{"compound": "InGaMgO4", "space_group": "R3m", "system": "(11-20) surface, 6.6 Å film", "method": "PBE+D3", "remark": "doubtful: it includes the strain energy of another functional's geometry", "surface energy σ [J/m^2]": 1.37}